First-principles data

## bare W(110), reaction [C5H4N]* + Mo(NtBu)2(NMe2)2 → NMe2* + [C5H4N]Mo(NtBu)2(NMe2)* (Mo(NtBu)2(NMe2)2 = bis(tert-butylimido)bis(dimethylamido)molybdenum) at a full inhibitor layer of pyridine (bound by pyridine → C5H4N* + ½ H2; 4.7 per nm²), 1.48 nm² cell, gas at 10 Pa
transition-state theory on optB88-vdW//r²SCAN+rVV10 results
remark: not checked against measurements; from a constrained structure, not a true saddle; the final products' energy is unknown; with estimated vibrations
log10 of the site-normalised net rate (s⁻¹) at 150 °C, parallel reactions not considered: -66.0
log10 of the site-normalised net rate (s⁻¹) at 250 °C, parallel reactions not considered: -54.7
log10 of the site-normalised net rate (s⁻¹) at 350 °C, parallel reactions not considered: -46.9

## clean (0001) facet of Ru, reaction [C6H13S]* + Hf(NMe2)4 → NMe2* + [C6H13S]Hf(NMe2)3 (Hf(NMe2)4 = tetrakis(dimethylamido)hafnium) at a full inhibitor layer of hexanethiol (bound by HexSH → C6H13S* + ½ H2; 5.7 per nm²), less one molecule per cell,, 1.57 nm² surface unit cell, gas-phase pressure of 10 Pa
transition-state theory on r²SCAN+rVV10 results
remark: not checked against measurements; from a constrained structure, not a true saddle; the final products' energy is unknown; with estimated vibrations
log10 of the site-normalised net rate (s⁻¹) at 150 °C, parallel reactions not considered: -51.7
log10 of the site-normalised net rate (s⁻¹) at 250 °C, parallel reactions not considered: -43.1
log10 of the site-normalised net rate (s⁻¹) at 350 °C, parallel reactions not considered: -37.3

## a-HfO2 (6.7 OH/nm²), reaction [C4H9S]* + Hf(NMe2)4 → NMe2* + [C4H9S]Hf(NMe2)3 (Hf(NMe2)4 = tetrakis(dimethylamido)hafnium) at a full inhibitor layer of butanethiol (bound by BuSH + OH* → C4H9S* + H2O; 3.3 per nm²), 1.19 nm² surface unit cell, gas-phase pressure of 10 Pa
transition-state theory on optB88-vdW//r²SCAN+rVV10 results
remark: not checked against measurements; from a constrained structure, not a true saddle; one patch of a glass that a learned potential made; with estimated vibrations
log10 of the site-normalised net rate (s⁻¹) at 150 °C, parallel reactions not considered: -8.7
log10 of the site-normalised net rate (s⁻¹) at 250 °C, parallel reactions not considered: -8.5
log10 of the site-normalised net rate (s⁻¹) at 350 °C, parallel reactions not considered: -8.4

## bare Mo(110), reaction MoO2Br2 → MoOBr2* + O* at a full inhibitor layer of acetylacetone (enol) (bound by Hacac → C5H7O2* + ½ H2; 3.3 per nm²), 1.54 nm² cell, gas at 10 Pa
transition-state theory on r²SCAN+rVV10 results
remark: not checked against measurements; from a constrained structure, not a true saddle; the adsorbed precursor is ionized, so this holds only at about one per cell; the product can fall back, so it assumes a further step that takes 1 s; the top may be a constrained point on the way into the layer; with estimated vibrations
log10 of the site-normalised net rate (s⁻¹) at 250 °C, parallel reactions not considered: 1.4
log10 of the site-normalised net rate (s⁻¹) at 400 °C, parallel reactions not considered: -1.8
log10 of the site-normalised net rate (s⁻¹) at 550 °C, parallel reactions not considered: -4.1

## a-Al2O3 (7.2 OH/nm²), reaction Ru(tmm)(CO)3 → Ru(tmm)(CO)2* + CO (Ru(tmm)(CO)3 = tricarbonyl(trimethylenemethane)ruthenium) at a full inhibitor layer of ethanol (bound by EtOH + OH* → C2H5O* + H2O; 5.4 per nm²), less one molecule per cell,, 1.11 nm² surface unit cell, gas-phase pressure of 10 Pa
transition-state theory on optB88-vdW//r²SCAN+rVV10 results
remark: not checked against measurements; a product has no bond to the surface, and might desorb; no saddle was found; one patch of a glass that a learned potential made; the products lie above the transition state; the slab has a lower form; with estimated vibrations
log10 of the site-normalised net rate (s⁻¹) at 150 °C, parallel reactions not considered: -20.9
log10 of the site-normalised net rate (s⁻¹) at 250 °C, parallel reactions not considered: -16.8
log10 of the site-normalised net rate (s⁻¹) at 350 °C, parallel reactions not considered: -14.0

## methylated amorphous SiO2 (a model of SiOCH), with 2.8 Si-CH3 and 1.4 OH per nm², reaction OH* + iPrOH → OiPr* + H2O (iPrOH = isopropanol), 1.45 nm² cell, gas at 10 Pa
transition-state theory on rev-vdW-DF2//r²SCAN+rVV10 results
remark: this method missed its lab check on sticking probabilities; one patch of a glass that a learned potential made; the slab may have a lower form
log10 of the site-normalised net rate (s⁻¹) at 150 °C, parallel reactions not considered: -7.8
log10 of the site-normalised net rate (s⁻¹) at 250 °C, parallel reactions not considered: -6.5
log10 of the site-normalised net rate (s⁻¹) at 350 °C, parallel reactions not considered: -5.7
log10 of the site-normalised net rate (s⁻¹) at 450 °C, parallel reactions not considered: -5.0

## disordered RuO2 adlayer on Ru(0001) with surface OH coverage of 3.8 per nm² (model of native RuOx on Ru), reaction [C6H6N]* + Ru(tmm)(CO)3 → [C6H6N]Ru(tmm)(CO)2* + CO (Ru(tmm)(CO)3 = tricarbonyl(trimethylenemethane)ruthenium) at a full inhibitor layer of aniline (bound by aniline + OH* → C6H6N* + H2O; 3.8 per nm²), 1.57 nm² surface unit cell, gas-phase pressure of 10 Pa
transition-state theory on rev-vdW-DF2//r²SCAN+rVV10 results
remark: not checked against measurements; from a constrained structure, not a true saddle; its electronic state is in doubt; one patch of a glass that a learned potential made; the final products' energy is unknown; with estimated vibrations
log10 of the site-normalised net rate (s⁻¹) at 150 °C, parallel reactions not considered: -40.8
log10 of the site-normalised net rate (s⁻¹) at 250 °C, parallel reactions not considered: -33.2
log10 of the site-normalised net rate (s⁻¹) at 350 °C, parallel reactions not considered: -28.1

## clean (111) facet of Cu, reaction RuO4 → RuO4* (between the inhibitors) at a full inhibitor layer of aniline (bound by aniline → C6H6N* + ½ H2; 5.4 per nm²), less one molecule per cell,, 1.48 nm² surface unit cell, gas-phase pressure of 10 Pa
transition-state theory on optB88-vdW//r²SCAN+rVV10 results
remark: not checked against measurements; from a constrained structure, not a true saddle; the adsorbed precursor is ionized, so this holds only at about one per cell; the top may be a constrained point on the way into the layer; with estimated vibrations
log10 of the site-normalised net rate (s⁻¹) at 150 °C, parallel reactions not considered: -5.5
log10 of the site-normalised net rate (s⁻¹) at 250 °C, parallel reactions not considered: -4.4
log10 of the site-normalised net rate (s⁻¹) at 350 °C, parallel reactions not considered: -3.5

## amorphous Si3N4 with 4.3 NH2 and 4.3 NH per nm², reaction Ru(dmbd)(CO)3 → Ru(dmbd)(CO)2* + CO (Ru(dmbd)(CO)3 = tricarbonyl(2,3-dimethylbutadiene)ruthenium) at a full inhibitor layer of acetylacetone (enol) (bound by Hacac + NH2* → C5H7O2* + NH3; 3.4 per nm²), less one molecule per cell,, 1.16 nm² cell, gas at 10 Pa
transition-state theory on r²SCAN+rVV10 results
remark: not checked against measurements; a higher saddle may lie on the way; a spectator ligand has slipped on or left its metal; from a constrained structure, not a true saddle; its edge-sharing tetrahedra may be unusually reactive; one patch of a glass that a learned potential made; the constraint may raise the top; the slab has a lower form; the true top may be higher; with estimated vibrations
log10 of the site-normalised net rate (s⁻¹) at 150 °C, parallel reactions not considered: -36.2
log10 of the site-normalised net rate (s⁻¹) at 250 °C, parallel reactions not considered: -29.4
log10 of the site-normalised net rate (s⁻¹) at 350 °C, parallel reactions not considered: -24.7

## pristine TiN(100), reaction RuO4 → RuO3* + O* at a full inhibitor layer of butylphosphonic acid (bound by BuPO3H2 → PC4H10O3* + ½ H2; 5.6 per nm²), less one molecule per cell,, 1.78 nm² surface unit cell, gas-phase pressure of 10 Pa
transition-state theory on optB88-vdW//r²SCAN+rVV10 results
remark: not checked against measurements; a surface atom is drawn up, over an unknown barrier; from a constrained structure, not a true saddle; its electronic state is in doubt; the adsorbed precursor is ionized, so this holds only at about one per cell; with estimated vibrations
log10 of the site-normalised net rate (s⁻¹) at 150 °C, parallel reactions not considered: 4.3
log10 of the site-normalised net rate (s⁻¹) at 250 °C, parallel reactions not considered: 4.3
log10 of the site-normalised net rate (s⁻¹) at 350 °C, parallel reactions not considered: 4.2

## Cu2O(100) with 5.6 bridging OH/nm² (model of native copper oxide), reaction [C4H9S]* + MoCl5 → Cl* + [C4H9S]MoCl4 at a full inhibitor layer of butanethiol (bound by BuSH + OH* → C4H9S* + H2O; 5.6 per nm²), 1.43 nm² surface unit cell, gas-phase pressure of 10 Pa
transition-state theory on HSE06-D3(BJ)//r²SCAN+rVV10 results
remark: not checked against measurements; a higher saddle may lie on the way; a surface atom is drawn up, over an unknown barrier; from a constrained structure, not a true saddle; includes a rearrangement of the surface; its electronic state is in doubt; other bonds change too; the adsorbed precursor is ionized, so this holds only at about one per cell; the top may be a constrained point on the way into the layer; with estimated vibrations
log10 of the site-normalised net rate (s⁻¹) at 250 °C, parallel reactions not considered: -18.1
log10 of the site-normalised net rate (s⁻¹) at 400 °C, parallel reactions not considered: -14.0
log10 of the site-normalised net rate (s⁻¹) at 550 °C, parallel reactions not considered: -11.3

## a-Ta2O5 (4.7 OH/nm²), reaction O-H* + Ru(tmm)(CO)3 → O-Ru(CO)3(tmm·H)* (Ru(tmm)(CO)3 = tricarbonyl(trimethylenemethane)ruthenium) at a full inhibitor layer of bis(dimethylamino)dimethylsilane (bound by SiMe2(NMe2)2 + H* → SiC4H12N* + C2H7N; 3.1 per nm²), 1.27 nm² surface unit cell, gas-phase pressure of 10 Pa
transition-state theory on rev-vdW-DF2//r²SCAN+rVV10 results
remark: not checked against measurements; an upper limit; from a constrained structure, not a true saddle; one patch of a glass that a learned potential made; the final products' energy is unknown; the slab has a lower form; the true top may be higher; with estimated vibrations
log10 of the site-normalised net rate (s⁻¹) at 150 °C, parallel reactions not considered: -28.8
log10 of the site-normalised net rate (s⁻¹) at 250 °C, parallel reactions not considered: -23.4
log10 of the site-normalised net rate (s⁻¹) at 350 °C, parallel reactions not considered: -19.7